crystal & case & theory & remark & result \\
\hline
amorphous SnO2 & one H2O molecule, at one cell's lowest site, centred 2.3 Å from the nearest atom of the undisturbed glass, closest contact H to O 1.38 Å & r2SCAN on r2SCAN+rVV10 geometries & not checked against measurements; a learned potential made the glass; for the intact gas, which may also react with the glass & solution energy (from the free gas, negative if bound) -1.03 eV \\
a-SiO₂ with 4.1 OH/nm² & reaction O-H* + O-WCl5* → (O)2WCl4* + HCl (later ligand exchange; following O-H* + WCl6 → O-WCl5* + HCl; the grafted W is bonded to one O of the surface), 1.45 nm² cell & transition-state theory on RPBE//r2SCAN+rVV10 & r2SCAN+rVV10 missed its lab check on barriers; may be largely strain; one patch of a glass that a learned potential made & log10 of the rate constant of crossing the barrier in s⁻¹ (100 °C) -13.9; log10 of the rate constant of crossing the barrier in s⁻¹ (200 °C) -8.4; log10 of the rate constant of crossing the barrier in s⁻¹ (300 °C) -4.9; log10 of the rate constant of crossing the barrier in s⁻¹ (400 °C) -2.4 \\